DFT results

OV (q = 0) in zinc-blende SiC with Ge in three cap positions and strain components (−2%, −2%, +1.2%) / VASP (PBE, k-mesh) / zero-phonon line 1.236 eV / Huang-Rhys factor S 1.70 / radiative lifetime 47.0 ns
OV⁰ defect in cubic SiC with one carbon atom in a back position / our DFT code (r²SCAN) / zero-phonon line 1.340 eV / Huang-Rhys factor S 1.38 / radiative lifetime 22.8 ns